Calculated properties

PBE run on 1H-CaAlSi, +1% (0001) biaxial strain finished: electronic DOS in a window of about ±0.2 eV centered on the Fermi energy = 0.347 states/eV per atom, mean Fermi speed = 6.555 10⁵ m/s, E(ε) − E(0) = 2.592 meV per atom, mean in-plane stress σ∥ (positive = tensile) = 1.892 GPa
r2SCAN run on fluorite-type CoSi2 finished: Fermi-level density of states = 0.321 states/eV per atom, mean Fermi speed = 7.970 10⁵ m/s
r2SCAN run on GeSiO4 in P21 finished: conduction-band effective mass = 0.53 m₀
PBE run on ordered Ga0.75Al0.25As in P3m1, trigonal, -0.75% [0001] uniaxial strain finished: calculated direct gap Eg,dir = 0.444 eV [expt.: Ga0.75Al0.25As (alloy, F-43m): band gap = 1.81 eV (film, 300 K, direct, reflectivity)]
LDA run on GeSb2Te4, 2D form, +1% equibiaxial in-plane strain finished: calculated direct gap Eg,dir = 0.486 eV
PBE run on Pt4VSi3 in Pm, monoclinic finished: electronic DOS in a window of about ±0.2 eV centered on the Fermi energy = 0.571 states/eV per atom, electron spin polarization in an energy window around EF = 23.86 %, highest spin moment of any atom = 1.523 μB
PBEsol run on VMoTe2 in P-3m1, trigonal, lattice fixed to that of VMoSe2 (remark: doubtful) finished: electronic DOS in a window of about ±0.2 eV centered on the Fermi energy = 0.675 states/eV per atom, mean Fermi speed = 4.304 10⁵ m/s
PBEsol run on Ti2RuFeO6 in R3, rhombohedral finished: formation energy from the elements = -2.18 eV atom⁻¹
PET-OMat-S (machine-learned potential) run on Hf2MoMnAl2 in Amm2, orthorhombic, +1% (010) biaxial strain finished: V/N = 16.9 Å3/atom
r2SCAN run on Ba2SrTi3O9 in Cm, monoclinic, (001) in-plane biaxial strain of +1%, no out-of-plane cell relaxation finished: conduction-band effective mass = 1.05 m₀
LDA run on NaTl-type LiAl finished: electronic DOS in a window of about ±0.2 eV centered on the Fermi energy = 0.181 states/eV per atom, mean Fermi speed = 5.534 10⁵ m/s
PBEsol run on CdZnS2 in P3m1 finished: elastic-constant Debye temperature TD = 269.5 K